DFT results

A nanosheet of Cl2 Co1 O8 was studied in HSE12s, where its electron affinity equals 3.60 eV. Within v2-sregTM, Co3AgCu3 (Cm) is found to have a net magnetic moment of 0.72 μB/atom. Within LDA, S substituting for O (site 2 of 2) in ScAlO3 perovskite (Pnma) (1 in 24) (remark: doubtful: it includes the strain energy of another functional's geometry) is found to have a substitution energy of 5.85 eV. A neutral Sc-on-Rh antisite (next to 6 Ga, 6 Rh and 2 Sc) in ScRh4Ga3 (Pmmm) (32-atom cell) was studied in PBEsol, where its density of states within about 0.4 eV of the Fermi level equals 0.384 states/eV per atom. Within BEEF-vdW, cubic Au1 Zn2 Zr1 (#216) is found to have a density of states within about 0.4 eV of the Fermi level of 0.357 states/eV per atom. Within PBEsol+D3(BJ), the (11-20) surface of Cd2Hg2STe3 (R3m) (9.0 Å film) is found to have an ionization energy of 5.21 eV. rhombohedral Ba4 Ca1 Sr3 Te8 (#166) was studied in HSE06, where its calculated band gap equals 2.33 eV. Pb substituting for Sn (next to 6 Se) in TaSn2SSe5 (P3m1) (1 in 8) was studied in rMS-RPBEl (remark: doubtful: it includes the strain energy of another functional's geometry), where its substitution energy equals 1.21 eV. Zn_Ir^0 in monoclinic Ag2 Ir1 Zn5 (#12) (32 atoms/cell) was studied in r2SCAN+SOC, where its density of states within about 0.4 eV of the Fermi level equals 0.283 states/eV per atom. Within r2SCAN, Ni_Cu in rhombohedral Ba2 Cu2 Rh1 (#166) (1 out of 14) is found to have a density of states within about 0.4 eV of the Fermi level of 0.759 states/eV per atom. Within vdW-DF-C09, monoclinic Cd1 Cs1 Li1 O2 (#12) is found to have a formation energy of -1.59 eV/atom. Within HSE06, Li_Hg (next to 2 Se and 2 Te) in monoclinic Cd2 Hg4 Se3 Te3 (#8) (1 out of 12) is found to have a calculated widest gap near the Fermi level of 0.512 eV and a calculated gap between filled and empty levels of 0.000 eV.